Simulation summary

We ran MACE-MPA-0+D3(BJ) (machine-learned potential) on Ba2ZrSnO6 (Fm-3m, cubic) and found that its ΔE_f is -2.99 eV per atom. We ran PBEsol on YTaO4 (P21) and found that its a-axis lattice constant is 5.134 angstrom, its unit cell dimension b is 5.176 angstrom, its c-axis length is 5.337 angstrom, its crystallographic density D_x is 7.889 g/cm³, its ⟨d_NN⟩ is 2.033 angstrom and its conventional unit cell angle β is 97.64 °. Experiment gives YTaO4 (phase not stated) a density of 7.5 g/cm³ (Nb-activated phosphor). We ran LDA on Sr2HfPbO6 (Amm2) and found that its mean atomic volume is 14.1 Å3/atom. We ran PBEsol on GaB5As6 (Pmm2, orthorhombic) and found that its mean atomic volume is 14.9 Å3/atom.